Y4Sc3InN8 [P2/m] was studied in PBE, where its directionally averaged hole effective mass (harmonic mean) equals 0.438 m0.